Computed values

LiAgSrGe2 (I-4m2, No. 119) was studied in PET-OMat-S (machine-learned potential), where its GH equals 32.74 GPa, its aggregate Young's modulus Y (VRH) equals 79.54 GPa, its stiffness matrix element C11 equals 84.06 GPa, its stiffness matrix element C12 equals 26.62 GPa, its stiffness matrix element C13 equals 29.54 GPa and its stiffness matrix element C33 equals 78.91 GPa.
Within DFT (PBEsol), HgMgTe2 (P-4m2, No. 115) is found to have a GH of 12.46 GPa, an aggregate Young's modulus Y (VRH) of 33.78 GPa, a maximum phonon frequency at Γ (simulation cell) of 252.2 1/cm, an energy relative to the composition-weighted average of HgTe and MgTe in their F-43m forms of 13.66 meV/atom, a Poisson's ratio (Voigt–Reuss–Hill average) of 0.355 and a longitudinal wave velocity of the polycrystalline aggregate of 3.076 km/s.
Sn3Ge3S2Te4 (Cm, No. 8) was studied in DFT (PBEsol), where its GH equals 25.31 GPa, its aggregate Young's modulus Y (VRH) equals 62.54 GPa, its Poisson's ratio (Voigt–Reuss–Hill average) equals 0.235, its longitudinal wave velocity of the polycrystalline aggregate equals 3.486 km/s, its polycrystalline transverse sound velocity equals 2.051 km/s and its Debye characteristic temperature from elastic data equals 227.2 K.
Pd7V (Fm-3m, No. 225) was studied in PET-OMat-S (machine-learned potential), where its GH equals 67.55 GPa, its aggregate Young's modulus Y (VRH) equals 181.2 GPa, its stiffness matrix element C11 equals 241.3 GPa, its stiffness matrix element C12 equals 165.3 GPa, its stiffness matrix element C44 equals 99.23 GPa and its Poisson's ratio (Voigt–Reuss–Hill average) equals 0.342.
Ru2CoAl3 (P4/mmm) was studied in SevenNet-l3i5 (machine-learned potential), where its GH equals 80.05 GPa, its aggregate Young's modulus Y (VRH) equals 212.7 GPa, its stiffness matrix element C11 equals 324.7 GPa, its stiffness matrix element C12 equals 143.6 GPa, its stiffness matrix element C13 equals 149.2 GPa and its stiffness matrix element C33 equals 327.7 GPa.
Within PET-MAD-S 1.6 (machine-learned potential), BeHgGe2As4 (I-42m) is found to have a GH of 37.48 GPa, an aggregate Young's modulus Y (VRH) of 94.59 GPa, a stiffness matrix element C11 of 104.0 GPa, a stiffness matrix element C12 of 48.89 GPa, a stiffness matrix element C13 of 49.00 GPa and a stiffness matrix element C33 of 94.78 GPa.
Within DFT (PBEsol), TlCsI2 (R3m, No. 160) is found to have a GH of 5.04 GPa, an aggregate Young's modulus Y (VRH) of 13.44 GPa, a stiffness matrix element C11 of 16.98 GPa, a stiffness matrix element C12 of 10.57 GPa and a stiffness matrix element C13 of 11.60 GPa.
Within MACE-MPA-0+D3(BJ) (machine-learned potential), aluminum niobate (AlNbO4) (P2/c, No. 13) is found to have a GH of 80.40 GPa, an aggregate Young's modulus Y (VRH) of 211.4 GPa, a Poisson's ratio (Voigt–Reuss–Hill average) of 0.315, a longitudinal wave velocity of the polycrystalline aggregate of 7.748 km/s, a polycrystalline transverse sound velocity of 4.029 km/s and a Debye characteristic temperature from elastic data of 617.4 K.
Within PET-OMAD-S (machine-learned potential), Zn2PdBa (R-3m, No. 166) is found to have a GH of 17.44 GPa, an aggregate Young's modulus Y (VRH) of 46.86 GPa, a stiffness matrix element C11 of 108.2 GPa, a stiffness matrix element C12 of 58.15 GPa, a stiffness matrix element C13 of 21.48 GPa and a stiffness matrix element C33 of 63.31 GPa.
Hg5STe4 (Imm2, No. 44) was studied in PET-OMAD-S (machine-learned potential), where its GH equals 12.58 GPa, its aggregate Young's modulus Y (VRH) equals 34.31 GPa, its Poisson's ratio (Voigt–Reuss–Hill average) equals 0.364, its longitudinal wave velocity of the polycrystalline aggregate equals 2.730 km/s, its polycrystalline transverse sound velocity equals 1.263 km/s and its Debye characteristic temperature from elastic data equals 132.7 K.
Ga7N2P4As (R3m) was studied in PET-OMat-S (machine-learned potential), where its GH equals 47.18 GPa, its aggregate Young's modulus Y (VRH) equals 118.5 GPa, its stiffness matrix element C11 equals 143.2 GPa, its stiffness matrix element C12 equals 50.93 GPa, its stiffness matrix element C13 equals 38.87 GPa and its stiffness matrix element C33 equals 186.1 GPa.
Within PET-OMAD-S (machine-learned potential), In7P4Sb3 (R3m, No. 160) is found to have a GH of 22.91 GPa, an aggregate Young's modulus Y (VRH) of 59.99 GPa, a stiffness matrix element C11 of 85.31 GPa, a stiffness matrix element C12 of 35.85 GPa, a stiffness matrix element C13 of 33.44 GPa and a stiffness matrix element C33 of 96.51 GPa.